DFT results

[PET-OMat-S (machine-learned potential)] LaAlGe [I4_1md]: energy of formation = -0.71 eV per atom
[HISS] CuAuSn [I4mm]: density of states within about 0.2 eV of the Fermi level = 0.226 states/eV per atom
[DD-r2SCANH] Cs2SrMgI2Br4 [I4/mmm], using the Cs2CaMgI2Br4 cell parameters: theoretical smallest direct gap = 6.600 eV
[GFN1-xTB (tight binding)] Sn3Ge2Si3 [P3m1], 1 GPa (remark: without LO-TO splitting): top optical phonon = 374 cm⁻¹